Computed values

dried amorphous SiO2, with strained, exposed Si and 1.4 free OH per nm², C atom (bonded to 2 H and 2 C; C-C 1.52 to 1.53 Å; one of 2 alike) of intact adsorbed HexSH, coverage 0.69 per nm² by HSE06 ΔSCF on r2SCAN+rVV10 geometries (remark: its lab check passed, but had no case like this; one small patch, and a learned potential made the glass; the surface is metastable, as it has a lower form) => C 1s XPS binding energy referred to the vacuum level of the surface before adsorption and calibrated to a single measured peak 290.24 eV
half-monolayer (2×1) phase of O in triply coordinated sites on Mo(110), C atom (bonded to O and Ru, and to 3 Mo of the surface) of intact adsorbed tricarbonyl(2,3-dimethylbutadiene)ruthenium, adsorbed at an areal density of 0.89/nm² by r2SCAN ΔSCF on r2SCAN+rVV10 geometries (remark: its lab check passed, but had no case like this; at best metastable, as a reacted form is lower) => C 1s core-level binding energy relative to EF (calibrated against one experimental peak) 284.59 eV
Si(111), with one Cl on each top Si atom, C atom (in CH3; bonded to 3 H, and to Si of the surface) of reacted InMe3 (split into C2H6ClIn (with Cl from the slab, with no bond to the surface) and CH3 (on Si)), coverage 0.87 per nm² by PBEsol ΔSCF on r2SCAN+rVV10 geometries (remark: its lab check passed, but had no case like this; other products may be lower) => C 1s XPS binding energy referred to the vacuum level of the surface before adsorption and calibrated to a single measured peak 288.80 eV
O-precovered Ru(0001) (0.25 ML, hcp sites, 2×2), C atom (bonded to 2 H, C and Ru) of intact adsorbed (2,4-dimethylpentadienyl)(ethylcyclopentadienyl)ruthenium, adsorbed at an areal density of 0.99/nm² by RPBE ΔSCF on r2SCAN+rVV10 geometries (remark: its lab check passed, but had no case like this) => C 1s core-level binding energy relative to EF (calibrated against one experimental peak) 283.93 eV
amorphous InGaZnO4 with 6.9 OH per nm², C atom (in C3H9Si; bonded to 3 H and Si; one of 3 alike) of reacted SiMe3Cl (split into C3H9Si (on O) and Cl (on In)), coverage 0.86 per nm² by r2SCAN ΔSCF on r2SCAN+rVV10 geometries (remark: its lab check passed, but had no case like this; one small patch, and a learned potential made the glass; the surface is metastable, as it has a lower form; other products may be lower) => C 1s XPS binding energy referred to the vacuum level of the surface before adsorption and calibrated to a single measured peak 289.39 eV
bare Cu(111) slab, C atom (bonded to O and Ru) of intact adsorbed tricarbonyl(1,3-cyclohexadiene)ruthenium, adsorbed at an areal density of 1.14/nm² by RPBE ΔSCF on r2SCAN+rVV10 geometries (remark: its lab check passed, but had no case like this; at best metastable, as a reacted form is lower) => C 1s core-level binding energy relative to EF (calibrated against one experimental peak) 286.48 eV
fluorinated m-HfO2(-111) slab with 18.3 F atoms per nm² of surface, C atom (bonded to 3 H and C) of intact adsorbed acetic acid, adsorbed at an areal density of 0.76/nm² by HSE06 ΔSCF on r2SCAN+rVV10 geometries (remark: its lab check passed, but had no case like this; the surface is metastable, as it has a lower form; a bond of the surface opens) => C 1s XPS binding energy referred to the vacuum level of the surface before adsorption and calibrated to a single measured peak 291.98 eV
bare Rh(111) slab, C atom (bonded to 3 H and Al, and to Rh of the surface; one of 2 alike) of intact adsorbed AlHMe2, adsorbed at an areal density of 1.01/nm² by RPBE ΔSCF on r2SCAN+rVV10 geometries (remark: its lab check passed, but had no case like this; at best metastable, as a reacted form is lower) => C 1s core-level binding energy relative to EF (calibrated against one experimental peak) 283.68 eV
gaseous tert-butylamine (tBuNH2), C atom (bonded to N and 3 C), isolated molecule by HSE06 ΔSCF on r2SCAN+rVV10 geometries => C 1s core-electron binding energy (CEBE) relative to vacuum after calibration to a single measured line 291.54 eV, carbon 1s core-electron binding energy shift (ΔCEBE) from C bonded to 4 H in gaseous CH4 0.70 eV
a-Al2O3 (7.2 OH/nm²), C atom (bonded to 3 H and C; C-C 1.48 Å) of intact adsorbed acetone, adsorbed at an areal density of 0.90/nm² by HSE06 ΔSCF on r2SCAN+rVV10 geometries (remark: one small patch, and a learned potential made the glass; the surface is metastable, as it has a lower form) => C 1s XPS binding energy referred to the vacuum level of the surface before adsorption and calibrated to a single measured peak 290.80 eV
bare W(110) slab, C atom (bonded to O and Mo, and to 3 W of the surface; one of 3 alike) of intact adsorbed Mo(CO)6, adsorbed at an areal density of 0.88/nm² by PBEsol ΔSCF on r2SCAN+rVV10 geometries (remark: its lab check passed, but had no case like this; at best metastable, as a reacted form is lower) => C 1s core-level binding energy relative to EF (calibrated against one experimental peak) 284.80 eV
bare RuAl(110), C atom (in CH3; bonded to 3 H, and to 2 Ru of the surface) of reacted SiMe3(NHSiMe3) (split into C5H16NSi2 (on Ru) and CH3 (on Ru)), coverage 1.00 per nm² by RPBE ΔSCF on r2SCAN+rVV10 geometries (remark: its lab check passed, but had no case like this; other products may be lower) => C 1s core-level binding energy relative to EF (calibrated against one experimental peak) 283.94 eV
(2×2) phase of fcc-site O on Ir(111) at 1/4 ML coverage, C atom (bonded to 3 H and C; 3.7 Å above the adsorbate-free surface's top heavy atom) of intact adsorbed Ru(EtCp)2, adsorbed at an areal density of 0.98/nm² by RPBE ΔSCF on r2SCAN+rVV10 geometries (remark: its lab check passed, but had no case like this; partly dissociated, with a bond stretched by over 18%; the hole is probably overscreened in this small cell) => C 1s core-level binding energy relative to EF (calibrated against one experimental peak) 285.48 eV
TiN(111), with a full layer of O in the places of the next N, and H on one O in three, C atom (in C6H16N, which has no bond to the surface; bonded to 3 H and C; one of 3 alike) of reacted NEt3 (turned into C6H16N (with H from the slab, with no bond to the surface)), coverage 1.08 per nm² by r2SCAN ΔSCF on r2SCAN+rVV10 geometries (remark: its lab check passed, but had no case like this; an idealized termination; other products may be lower; the hole is probably overscreened in this small cell; a charge-transfer final state, so the main line may lie higher) => C 1s core-level binding energy relative to EF (calibrated against one experimental peak) 286.53 eV
β-Si3N4 (0001) with surface densities of 6.0 nm⁻² for NH2 and 6.0 nm⁻² for NH, C atom (in C3H12HfN3; bonded to 2 H, N and C) of the adsorbed product of the step N-Hf(NH2)(NEtMe)2* + NH3 → N-Hf(NH2)2(NEtMe)* + HNEtMe (earlier: Hf(NEtMe)4 binds at N-H and loses NEtMe as HNEtMe, then NH3 replaces the grafted group's NEtMe with NH2, releasing HNEtMe), adsorbed at an areal density of 0.67/nm² by HSE06 ΔSCF on r2SCAN+rVV10 geometries (remark: its lab check passed, but had no case like this; the product may have lower forms) => C 1s XPS binding energy referred to the vacuum level of the surface before adsorption and calibrated to a single measured peak 289.48 eV
hydroxylated β-Ga2O3(010) at a terminal OH coverage of 5.8 nm⁻² and a bridging OH coverage of 5.8 nm⁻², C atom (in C2H5S; bonded to 2 H, C and S) of the adsorbed product of the step OH* + EtSH → SEt* + H2O, adsorbed at an areal density of 0.73/nm² by r2SCAN ΔSCF on r2SCAN+rVV10 geometries (remark: its lab check passed, but had no case like this; the product may have lower forms) => C 1s XPS binding energy referred to the vacuum level of the surface before adsorption and calibrated to a single measured peak 290.19 eV
gaseous triethylantimony (SbEt3), C atom (bonded to 2 H, C and Sb; one of 3 alike), one molecule in free space by RPBE ΔSCF on r2SCAN+rVV10 geometries (remark: its lab check passed, but lacked some of these elements) => C 1s core-electron binding energy (CEBE) relative to vacuum after calibration to a single measured line 289.63 eV, carbon 1s core-electron binding energy shift (ΔCEBE) from C bonded to 4 H in gaseous CH4 -1.21 eV
clean NiSi(010) slab (Miller indices referred to the Pnma cell with b shortest), C atom (bonded to 3 H and Ga, and to Ni of the surface) of intact adsorbed GaMe3, adsorbed at an areal density of 0.89/nm² by PBEsol ΔSCF on r2SCAN+rVV10 geometries (remark: its lab check passed, but had no case like this; the thin slab distorts; the surface is metastable, as it has a lower form; at best metastable, as a reacted form is lower) => C 1s core-level binding energy relative to EF (calibrated against one experimental peak) 283.49 eV
clean Ge(100)-p(2×2) surface with asymmetric dimers, C atom (in CH3; bonded to 3 H, and to Ge of the surface) of reacted GaMe3 (split into C2H6Ga (on Ge) and CH3 (on Ge)), adsorbed at an areal density of 0.78/nm² by HSE06 ΔSCF on r2SCAN+rVV10 geometries (remark: its lab check passed, but had no case like this; other products may be lower) => C 1s XPS binding energy referred to the vacuum level of the surface before adsorption and calibrated to a single measured peak 288.57 eV